Simulation summary

Crystal	Space group	Case	Theory	Result	experiment
MoCoCu₂	P4mm	keeping the TiCoCu₂ lattice	PBE	magnetic moment per atom 0.00 μB per atom	-
GaBPSb	P3m1	+1.5% equibiaxial strain in (0001)	LDA	calculated band-gap energy 0.68 eV	-
half-Heusler TiNiSn	F-43m	-	MS2	average electron effective mass 0.69 m0	electron mass = 1.9 m_e (half-Heusler, polycrystal, 1.3e+19 carriers per cm³, 298 K, density-of-states, derived from Seebeck coefficient and carrier density, minor Ti6Sn5 and Sn phases, Seebeck and Hall)
wurtzite MgTe	-	-	r²SCANh	calculated band-gap energy 3.67 eV	band gap = 3.49 eV (β, wurtzite, direct)
Hf₂ZrTiN₄	I4/mmm	-	rev-vdW-DF2	density of states within about 0.2 eV of the Fermi energy 0.359 states/eV per atom	-
OsSi	Pm-3m	-	WC	density of states within about 0.2 eV of the Fermi energy 0.133 states/eV per atom	-
Sb4C3	R-3m	-	PBEsol	theoretical density 6.771 g cm⁻³; mean nearest-neighbour distance 2.252 angstrom; cell parameter a 3.390 angstrom; lattice parameter c 38.66 angstrom; average nearest-neighbor distance at the 4-coordinate Sb site 2.452 angstrom	-
rhombohedral NaN₃	-	-	GW (G0W0@PBE)	calculated minimum direct band gap 7.752 eV	-